{"formula": "hexagonal ordered Ge1.5Si1.5N4", "sg": "P-6, #174", "xc": "r²SCAN", "median photon energy hν for optical transitions [eV]": 9.829}
{"formula": "monoclinic Sc2YLaO8", "sg": "Cm, #8", "xc": "r2SCAN-L", "median photon energy hν for optical transitions [eV]": 7.898}
{"formula": "Cu2HfSeS2", "sg": "P21/m", "xc": "B1WC", "median photon energy hν for optical transitions [eV]": 5.083}
{"formula": "trigonal AlGa5N5As", "sg": "P3, #143", "case": "substitutional In on the Ga site (InGa) (site 3 of 3), In doping level: 6.67%", "xc": "GGA-PBEsol", "median photon energy hν for optical transitions [eV]": 5.826}
{"formula": "monoclinic CdLi4N2", "sg": "C2/m, #12", "xc": "GGA-PBEsol", "median photon energy hν for optical transitions [eV]": 3.589}
{"formula": "orthorhombic Be4SO3", "sg": "Imma, #74", "xc": "HSE", "median photon energy hν for optical transitions [eV]": 11.97}
{"formula": "monoclinic Hf3GeO8", "sg": "P2, #3", "xc": "HSE", "median photon energy hν for optical transitions [eV]": 11.20}
{"formula": "CaH4O2Cl2", "sg": "C2/m", "xc": "r2SCAN0", "median photon energy hν for optical transitions [eV]": 12.91}
{"formula": "rhombohedral WTl3O3F3", "sg": "R3, #146", "xc": "HSE", "remark": "doubtful: it relaxed to a cell whose proportions differ from the given one's by over 8%", "median photon energy hν for optical transitions [eV]": 8.063}
{"formula": "FeOs3In12", "sg": "Amm2", "xc": "TM", "median photon energy hν for optical transitions [eV]": 2.516}
{"formula": "Li4HfTi3Rh4Pb4", "sg": "P-43m", "xc": "r²SCAN", "median photon energy hν for optical transitions [eV]": 2.716, "mixing enthalpy with respect to F-43m LiHfRhPb and F-43m LiTiRhPb [meV atom⁻¹]": 1.179}
{"formula": "monoclinic Sn4Ge4SeSTe6", "sg": "Pm, #6", "xc": "revPBE0", "remark": "doubtful", "median photon energy hν for optical transitions [eV]": 2.505}
{"formula": "NaSbSeS", "sg": "P2/m", "xc": "r²SCAN", "median photon energy hν for optical transitions [eV]": 3.676}
{"formula": "orthorhombic YBiO3", "sg": "Pna21, #33", "xc": "r²SCAN", "median photon energy hν for optical transitions [eV]": 6.998}
{"formula": "monoclinic SnMgPbSe3", "sg": "C2, #5", "xc": "HSE06+BSE", "median photon energy hν for optical transitions [eV]": 2.882}
{"formula": "RbAlS2", "sg": "C2/c", "xc": "HSE", "median photon energy hν for optical transitions [eV]": 8.540}